First-principles data

crystal & symmetry & system & functional & result \\
\hline
monoclinic TaNbPt2Au8 intermetallic & C2/m & cell parameters taken from TaNbPt2Pd8 & DFT-r2SCAN & mean distance to the nearest neighbour 2.747 Å; mean distance from the Au site to its 12 nearest neighbours 2.793 Å \\
orthorhombic CsMgAgS2 (cesium magnesium silver sulfide) & Cmme & biaxially strained by +3% in the (010) plane, cell otherwise fixed & DFT-HSE06 & mean distance to the nearest neighbour 2.659 Å; shortest distance from S to its first shell of neighbours 2.388 Å; longest distance from S to its first shell of neighbours 2.486 Å \\
tetragonal RuRh3Pt4 intermetallic & P4/mmm & cell parameters taken from RuRh3Al4 & DFT-r2SCAN & mean distance to the nearest neighbour 2.577 Å; mean distance from the Pt site to its first shell of neighbours 2.688 Å \\
Rh3Ru & Pm-3m & on the lattice of Rh3Co & DFT-r2SCAN & mean distance to the nearest neighbour 2.658 Å; mean distance from the Ru site to its 12 nearest neighbours 2.658 Å \\
NiGa2S4 & C2/m & -4.5% uniaxial strain along [010], other dimensions held & rVV10 & mean distance to the nearest neighbour 2.289 Å; shortest distance from S to its first shell of neighbours 2.242 Å; longest distance from S to its first shell of neighbours 2.405 Å \\
rhombohedral Y2LuAlO6 (yttrium lutetium aluminum oxide) & R-3 & biaxially strained by +2% in the (10-10) plane, cell otherwise fixed & DFT-r2SCAN & mean distance to the nearest neighbour 2.034 Å; shortest distance from Lu to its first shell of neighbours 2.205 Å; longest distance from Lu to its first shell of neighbours 2.228 Å \\
triclinic Ag2Cd2In2TeSe5 & P1 & cell parameters taken from Ag2Zn2In2TeSe5 & DFT-r2SCAN & mean distance to the nearest neighbour 2.565 Å; mean distance from the Cd site to its 4 nearest neighbours 2.637 Å \\
orthorhombic CrIrTe (chromium iridium telluride) & Cmcm & +3.6% [010]/[001] shear strain & r2SCAN+D3(BJ) & mean distance to the nearest neighbour 2.480 Å; shortest distance from Te to its first shell of neighbours 2.624 Å; longest distance from Te to its first shell of neighbours 2.757 Å \\
tetragonal NaLiCuPS4 & I-4 & biaxially strained by +1.6% in the (001) plane, cell otherwise fixed & DFT-r2SCAN & mean distance to the nearest neighbour 2.255 Å; shortest distance from Li to its first shell of neighbours 2.519 Å; longest distance from Li to its first shell of neighbours 2.519 Å \\
tetragonal ordered SnSe0.25Te0.75 & P4/mmm & cell parameters taken from Pb4SeTe3 & DFT-r2SCAN & mean distance to the nearest neighbour 3.174 Å; mean distance from the Sn site to its 6 nearest neighbours 3.228 Å \\
orthorhombic BaYCuS3 (barium yttrium copper sulfide) & Cmcm & +2.25% [001]/[010] shear strain & DFT-r2SCAN & mean distance to the nearest neighbour 2.538 Å; shortest distance from Cu to its first shell of neighbours 2.326 Å; longest distance from Cu to its first shell of neighbours 2.400 Å \\
tetragonal CaAg3Ga intermetallic & I4mm & cell parameters taken from BaAg3Ga & DFT-PBEsol & mean distance to the nearest neighbour 2.754 Å; mean distance from the Ca site to its 18 nearest neighbours 3.574 Å \\
hexagonal YCuSn intermetallic & P6_3mc & cell parameters taken from ZrCuSn & DFT-r2SCAN & mean distance to the nearest neighbour 2.703 Å; mean distance from the Y site to its 14 nearest neighbours 3.091 Å \\
cubic ZnSe & - & +1.12% [110]/[001] shear strain & DFT-r2SCAN & mean distance to the nearest neighbour 2.449 Å; shortest distance from Zn to its first shell of neighbours 2.449 Å; longest distance from Zn to its first shell of neighbours 2.457 Å \\
rhombohedral In3Al2NAs4 & R3m & cell parameters taken from In3Al2NP4 & DFT-r2SCAN & mean distance to the nearest neighbour 2.302 Å; mean distance from the As site to its 4 nearest neighbours 2.461 Å \\
orthorhombic In2B3P2Sb3 & Imm2 & cell parameters taken from In2B3As2Sb3 & DFT-r2SCAN & mean distance to the nearest neighbour 2.345 Å; mean distance from the P site to its 2 nearest neighbours 2.196 Å \\
Bi4Sb2Se3 & P-3m1 & on the lattice of Bi4As2Se3 & HSE06+D3 & mean distance to the nearest neighbour 2.917 Å; mean distance from the Sb site to its 6 nearest neighbours 3.080 Å \\
rhombohedral K5H4F & R-3m & +1.2% [0001]/[11-20] shear strain & DFT-HSE06 & mean distance to the nearest neighbour 2.778 Å; shortest distance from K to its first shell of neighbours 2.723 Å; longest distance from K to its first shell of neighbours 2.833 Å \\
RuSn2 & I4/mcm & +1.6% biaxial strain in the (100) plane, other dimensions held & DFT-r2SCAN & mean distance to the nearest neighbour 2.809 Å; shortest distance from Sn to its first shell of neighbours 2.809 Å; longest distance from Sn to its first shell of neighbours 3.625 Å \\
tetragonal Hf3TaPd2 intermetallic & P4mm & cell parameters taken from Hf3ZrPd2 & DFT-r2SCAN & mean distance to the nearest neighbour 2.871 Å; mean distance from the Ta site to its 14 nearest neighbours 3.084 Å \\
wurtzite-stannite MgCu2SiS4 & - & biaxially strained by +1.5% in the (001) plane, cell otherwise fixed & DFT-r2SCAN & mean distance to the nearest neighbour 2.231 Å; shortest distance from Cu to its first shell of neighbours 2.308 Å; longest distance from Cu to its first shell of neighbours 2.349 Å \\
Sr2SnO2SeS & Cm & +1% biaxial strain in the (100) plane, other dimensions held & DFT-r2SCAN & mean distance to the nearest neighbour 2.329 Å; shortest distance from Sn to its first shell of neighbours 1.986 Å; longest distance from Sn to its first shell of neighbours 1.988 Å \\
Cd2SeTe & P-4m2 & -2.25% uniaxial strain along [001], other dimensions held & DFT-r2SCAN & mean distance to the nearest neighbour 2.699 Å; shortest distance from Te to its first shell of neighbours 2.794 Å; longest distance from Te to its first shell of neighbours 2.794 Å \\
monoclinic InAl2NSb2 & Cm & cell parameters taken from InGa2NSb2 & DFT-r2SCAN & mean distance to the nearest neighbour 2.246 Å; mean distance from the Al site to its first shell of neighbours 2.059 Å \\